First-principles data

Be2Zr (P6/mmm) | DFT (PBE) | mass per unit volume: 4.44 g/cm3 | formation energy ΔEcp relative to the most competing phases: 28 meV/atom | atomization energy per atom: 4.72 eV atom⁻¹ | Fermi-level density of states: 0.62 per eV per atom [measured: density = 4.429 g/cm³ (X-ray density)]
FeMoB (Pnma) | r2SCAN meta-GGA | mass per unit volume: 8.57 g/cm3 | atomization energy per atom: 5.83 eV atom⁻¹ | Fermi-level density of states: 0.58 per eV per atom
tetragonal double perovskite WCdSr2O6 | r2SCAN meta-GGA | mass per unit volume: 6.91 g/cm3 | formation energy ΔEcp relative to the most competing phases: 17 meV/atom | atomization energy per atom: 5.58 eV atom⁻¹
Be5Zr (P6/mmm) | r2SCAN meta-GGA | mass per unit volume: 3.63 g/cm3 | formation energy ΔEcp relative to the most competing phases: -24 meV/atom | atomization energy per atom: 4.38 eV atom⁻¹ | Fermi-level density of states: 0.27 per eV per atom [measured: density = 3.598 g/cm³ (X-ray density)]
PtBa (Fm-3m) | DFT (PBE) | mass per unit volume: 8.31 g/cm3 | formation energy ΔEcp relative to the most competing phases: 148 meV/atom | atomization energy per atom: 4.36 eV atom⁻¹
AgBi2O2Cl3 (P4/nmm) | r²SCAN+rVV10 | mass per unit volume: 7.16 g/cm3 | formation energy ΔEcp relative to the most competing phases: 9 meV/atom | atomization energy per atom: 3.52 eV atom⁻¹
CdNaRbSe2 (Pnma) | r²SCAN+rVV10 | mass per unit volume: 4.32 g/cm3 | formation energy ΔEcp relative to the most competing phases: 1 meV/atom | atomization energy per atom: 2.87 eV atom⁻¹
MnCoKF6 (I-4m2) | r²SCAN+U | mass per unit volume: 3.52 g/cm3
Eu2HF3 (Pmn21) | r2SCAN meta-GGA | mass per unit volume: 6.81 g/cm3 | formation energy ΔEcp relative to the most competing phases: 16 meV/atom | atomization energy per atom: 4.78 eV atom⁻¹
Mo2KSe2 (P-6m2) | r2SCAN meta-GGA | mass per unit volume: 4.74 g/cm3 | formation energy ΔEcp relative to the most competing phases: 55 meV/atom | atomization energy per atom: 4.24 eV atom⁻¹
OsSi2P4 (Pmn21) | r2SCAN meta-GGA | mass per unit volume: 5.31 g/cm3 | atomization energy per atom: 4.72 eV atom⁻¹
Mn3Fe2RuAs3 (Amm2) | DFT (PBE) | mass per unit volume: 8.16 g/cm3 | formation energy ΔEcp relative to the most competing phases: 22 meV/atom | atomization energy per atom: 4.31 eV atom⁻¹ | Fermi-level density of states: 0.44 per eV per atom
CoO(OH) (Pmn21) | r²SCAN+rVV10 | mass per unit volume: 5.65 g/cm3 | formation energy ΔEcp relative to the most competing phases: -23 meV/atom | atomization energy per atom: 4.54 eV atom⁻¹ [measured: CoO(OH) (R-3m): density = 4.6 g/cm³]
EuMgRuH6 (F-43m) | r2SCAN meta-GGA | mass per unit volume: 5.33 g/cm3 | formation energy ΔEcp relative to the most competing phases: 39 meV/atom | atomization energy per atom: 3.19 eV atom⁻¹
RuK2SbO6 (R-3) | r2SCAN meta-GGA | mass per unit volume: 4.40 g/cm3 | formation energy ΔEcp relative to the most competing phases: 10 meV/atom | atomization energy per atom: 4.35 eV atom⁻¹
Y2GeI2 (P-3m1) | r²SCAN+rVV10 | mass per unit volume: 5.14 g/cm3 | formation energy ΔEcp relative to the most competing phases: -56 meV/atom | atomization energy per atom: 4.58 eV atom⁻¹
Zn(NO3)2·2H2O (P21/c) | r²SCAN+rVV10 | mass per unit volume: 2.70 g/cm3 | atomization energy per atom: 3.73 eV atom⁻¹
MgTi4N2 (R-3m) | r2SCAN meta-GGA | mass per unit volume: 4.25 g/cm3 | formation energy ΔEcp relative to the most competing phases: 66 meV/atom | atomization energy per atom: 5.47 eV atom⁻¹ | Fermi-level density of states: 0.85 per eV per atom
ReLaBa2O6 (P-1) | r2SCAN meta-GGA | mass per unit volume: 7.29 g/cm3 | formation energy ΔEcp relative to the most competing phases: 31 meV/atom | atomization energy per atom: 6.08 eV atom⁻¹ | Fermi-level density of states: 0.21 per eV per atom
Mn15V2O20 (P-4) | r²SCAN+U | mass per unit volume: 4.00 g/cm3 | formation energy ΔEcp relative to the most competing phases: 52 meV/atom
Lu3Te4 (C2/m) | r²SCAN+D4 | mass per unit volume: 8.01 g/cm3 | Fermi-level density of states: 0.286 per eV per atom
FeMnRbS3 (C2221) | r2SCAN meta-GGA | mass per unit volume: 3.24 g/cm3 | formation energy ΔEcp relative to the most competing phases: 34 meV/atom | atomization energy per atom: 3.96 eV atom⁻¹
Co3Si2O9H4 (P31m) | r²SCAN+U+rVV10 | mass per unit volume: 3.55 g/cm3 | formation energy ΔEcp relative to the most competing phases: -7 meV/atom
CdCsI3 (Pnma) | r2SCAN meta-GGA | mass per unit volume: 4.90 g/cm3 | formation energy ΔEcp relative to the most competing phases: 42 meV/atom | atomization energy per atom: 2.24 eV atom⁻¹